Simulation summary

Calculations on GaCrF6 (R-3) with r2SCAN+U yield a VB effective density of states at 300 K of 5.3e+20 cm⁻³, a spacing between the uppermost valence band and the next one of like spin of 0.06 eV and an energy separation between the spin-up and spin-down valence-band maxima of 2.14 eV.
With r2SCAN+rVV10, we obtain for C18H22CuN4O8S2 (P-1, #2) a VB effective density of states at 300 K of 4.9e+20 cm⁻³, a spacing between the uppermost valence band and the next one of like spin of 1.27 eV and an energy separation between the spin-up and spin-down valence-band maxima of 1.09 eV.
Calculations on CuMg2O8Ta2 (C2/c, #15) with r²SCAN yield a VB effective density of states at 300 K of 4.9e+20 cm⁻³, a spacing between the uppermost valence band and the next one of like spin of 0.08 eV and an energy separation between the spin-up and spin-down valence-band maxima of 0.50 eV.
Calculations on C12H22Cl2CoN2O12 (P-1, #2) with r2SCAN+U+rVV10 yield a VB effective density of states at 300 K of 8.7e+20 cm⁻³, a spacing between the uppermost valence band and the next one of like spin of 0.01 eV and an energy separation between the spin-up and spin-down valence-band maxima of 0.15 eV.
With HSE, we obtain for CuFeO3SSr2 (P4/nmm, #129) a VB effective density of states at 300 K of 1.5e+20 cm⁻³.
Calculations on Br4HgMn (R-3m, #166) with r2SCAN+U+rVV10 yield a VB effective density of states at 300 K of 1.4e+20 cm⁻³, a spacing between the uppermost valence band and the next one of like spin of 0.00 eV and an energy separation between the spin-up and spin-down valence-band maxima of 0.13 eV.
Calculations on Cl6RbSrV (P312, #149) with r2SCAN+U+rVV10 yield a VB effective density of states at 300 K of 5.6e+20 cm⁻³, a spacing between the uppermost valence band and the next one of like spin of 0.00 eV and an energy separation between the spin-up and spin-down valence-band maxima of 1.01 eV.
With r2SCAN+U, we obtain for BiNi2O6Sm (R3, #146) a VB effective density of states at 300 K of 6.4e+20 cm⁻³, a spacing between the uppermost valence band and the next one of like spin of 0.07 eV and an energy separation between the spin-up and spin-down valence-band maxima of 0.10 eV.
With HSE06+SOC, we obtain for BiLaOSe2 (P4/nmm, #129) a VB effective density of states at 300 K of 4.4e+19 cm⁻³.
Calculations on LiPaS4Y (Imma, #74) with r2SCAN+rVV10 yield a VB effective density of states at 300 K of 4.9e+20 cm⁻³, a spacing between the uppermost valence band and the next one of like spin of 0.05 eV and an energy separation between the spin-up and spin-down valence-band maxima of 2.31 eV.
With r2SCAN+rVV10, we obtain for CsPbPuS3 (P21/m, #11) a VB effective density of states at 300 K of 8.1e+19 cm⁻³, a spacing between the uppermost valence band and the next one of like spin of 0.19 eV and an energy separation between the spin-up and spin-down valence-band maxima of 1.53 eV.
Calculations on NaAm3Ti2Sb2O14 (C2/m) with r²SCAN yield a VB effective density of states at 300 K of 1.4e+20 cm⁻³, a spacing between the uppermost valence band and the next one of like spin of 0.00 eV and an energy separation between the spin-up and spin-down valence-band maxima of 2.63 eV.